Formula, Symmetry, Case, Method, Remark, Result
Mg4S2SeTe, P3m1, "biaxial ε∥ = -1.5%, (0001) plane", PET-OMat-S (machine-learned potential), -, ΔE vs. the undeformed cell 3.037 meV/atom; average in-plane stress (tensile positive) -1.238 GPa
Si3CGe2, P3m1, "biaxial ε∥ = +2.25%, (0001) plane", PET-OMat-S (machine-learned potential), -, ΔE vs. the undeformed cell 9.880 meV/atom; average in-plane stress (tensile positive) 3.807 GPa
wurtzite CdTe, -, "biaxial ε∥ = -1%, (0001) plane", DFT (PBEsol), -, ΔE vs. the undeformed cell 1.818 meV/atom; average in-plane stress (tensile positive) -0.751 GPa
Ga3Al2As4Sb, R3m, "biaxial ε∥ = +0.8%, (0001) plane", GFN1-xTB (tight binding), -, ΔE vs. the undeformed cell 1.101 meV/atom; average in-plane stress (tensile positive) 0.916 GPa
Ge3Si, R3m, +2.4% biaxial strain in the (11-20) plane, DFT (r2SCAN), -, ΔE vs. the undeformed cell 14.47 meV/atom; average in-plane stress (tensile positive) 4.102 GPa
Zr3GeO8, I-42m, "biaxial ε∥ = -1.6%, (001) plane", rigid-ion Morse (force field), -, ΔE vs. the undeformed cell 11.44 meV/atom; average in-plane stress (tensile positive) -10.64 GPa
tetragonal InTe, -, under uniaxial strain of -0.75% in the [110] direction, DFT (PBE), -, ΔE vs. the undeformed cell 0.278 meV/atom; σ_uniaxial (tensile > 0) -0.228 GPa
K3AgCr2O8, P-3m1, shear strain of +3.38% between the [0001] and [1-100] directions, DFT (PBE), -, ΔE vs. the undeformed cell 0.340 meV/atom; τ_shear 0.208 GPa
8H-ZnS, P6_3mc, "biaxial ε∥ = -1%, (10-10) plane", Stillinger-Weber (force field), -, ΔE vs. the undeformed cell 1.294 meV/atom; average in-plane stress (tensile positive) -1.100 GPa
Ru5Pt3, P-6m2, "biaxial ε∥ = +2%, (0001) plane", DFT (r2SCAN), doubtful, ΔE vs. the undeformed cell 18.38 meV/atom
ordered Ge0.25Si0.75, P3m1, "biaxial ε∥ = -2%, (10-10) plane", GFN1-xTB (tight binding), -, ΔE vs. the undeformed cell 9.585 meV/atom; average in-plane stress (tensile positive) -3.466 GPa
LaBrCl2, Pm, under uniaxial strain of +3% in the [100] direction, SevenNet-0 (machine-learned potential), -, ΔE vs. the undeformed cell 2.072 meV/atom; σ_uniaxial (tensile > 0) 0.740 GPa